DFT results

formula	case	method	remark	ionization energy [eV]
Ga1 Sb1 Se3	two-dimensional structure	HSE06 hybrid DFT	doubtful: the step to a band edge, which was taken from another method's bands, may not hold here	5.13